At the r²SCAN level, B replacing Si in 4H-silicon carbide (4H, hexagonal Si site, charge state -1) shows an interatomic separation r(B-C) for the 3 C atoms closest to B of 1.77 Å, a harmonic boron–carbon stretch constant for the 3 closest carbon atoms of 2.7 eV/Å², a 4th shortest B–C interatomic distance of 1.78 Å and a k<sub>stretch</sub>(B–C) for the 4th nearest C of 2.2 eV/Å².